formula	space group	case	theory	result
CaRu<sub>2</sub>BPb<sub>2</sub>	#123	on the lattice of CaRu2BGe2	HSEsol	DOS within ~0.2 eV of E<sub>F</sub> 0.265 states/eV per atom
AgSc<sub>3</sub>CdMg	#139	-2% biaxial strain in the (110) plane	DFT-PBEsol	cell volume per atom 21 Å^3/atom
CuInLaTeSe<sub>2</sub>	#6	-	DFT (r2SCAN)	E<sub>form</sub> -1.0 eV atom⁻¹
CuAsSe4	C2/m	-	r²SCAN+D3(BJ)	cell volume per atom 20 Å^3/atom